Computed values

formula, space group, theory, remark, result, measured
Mn2PtNi5, Cmmm, PBEsol, -, mass density 10.84 g/cc; average nearest-neighbour interatomic distance 2.488 Å; length of lattice vector a 7.163 Å; length of lattice vector b 7.192 Å; cell length c 3.559 Å; mean distance d_avg of the 12 nearest atoms from the Mn site 2.531 Å, -
CaZnC2O6, R-3, r2SCAN, -, mass density 3.479 g/cc; average nearest-neighbour interatomic distance 1.480 Å; length of lattice vector a 4.826 Å; cell length c 16.01 Å; mean distance d_avg of the 6 nearest atoms from the Zn site 2.101 Å, "density = 3.44 g/cm³ (minrecordite), a = 4.818, c = 16.029 Å (minrecordite)"
GePb7, "P-43m, No. 215", r2SCAN, -, mass density 8.042 g/cc; average nearest-neighbour interatomic distance 2.872 Å; length of lattice vector a 6.800 Å; mean distance d_avg of the 4 nearest atoms from the Pb site 2.968 Å, -
TaTi2CN2, "P3m1, No. 156", PBE, -, mass density 8.309 g/cc; average nearest-neighbour interatomic distance 2.185 Å; length of lattice vector a 2.965 Å; cell length c 8.314 Å; mean distance d_avg of the 6 nearest atoms from the Ti site 2.190 Å, -
Al8P2Bi3Sb3, "P3m1, No. 156", r2SCAN, -, mass density 4.710 g/cc; average nearest-neighbour interatomic distance 2.585 Å; length of lattice vector a 4.278 Å; cell length c 28.25 Å; mean distance d_avg of the 4 nearest atoms from the Bi site 2.694 Å, -
FeBiO3, "R3c, No. 161", PBEsol, not the ground state, mass density 9.022 g/cc; average nearest-neighbour interatomic distance 2.030 Å; length of lattice vector a 5.459 Å; cell length c 13.38 Å; mean distance d_avg of the 6 nearest atoms from the Fe site 1.964 Å, "density = 8.39 g/cm³ (polycrystal, X-ray), a = 5.588, c = 13.867 Å (trigonal)"
PbTaNb2O6, "Amm2, No. 38", LDA, -, mass density 8.952 g/cc; average nearest-neighbour interatomic distance 2.054 Å; length of lattice vector a 2.846 Å; length of lattice vector b 11.94 Å; cell length c 7.317 Å; mean distance d_avg of the 10 nearest atoms from the Pb site 2.751 Å, -
Zr3S2Se4, "C2/m, No. 12", PBE+D3(BJ), -, mass density 5.106 g/cc; average nearest-neighbour interatomic distance 2.611 Å; length of lattice vector a 6.412 Å; length of lattice vector b 11.10 Å; cell length c 5.971 Å; angle between the a and c axes of the conventional cell 90.50 degrees, -